Within hybrid DFT (HSE06), a hafnium vacancy next to an oxygen vacancy in monoclinic hafnium oxide (charge -3, spin 1/2, on the O site with 3 Hf at a mean 2.08 Å, about C1 symmetry, nucleus: O with 3 Hf at 2.05 to 2.11 Å, 2.11 Å from the atom with the most spin) is found to have a principal ¹⁷O hyperfine value (smallest in size) of -3.49 MHz, a principal ¹⁷O hyperfine value (middle in size) of -4.30 MHz, a principal ¹⁷O hyperfine value (largest in size) of -15.3 MHz and a core-polarization part of the isotropic ¹⁷O hyperfine coupling of 1.37 MHz.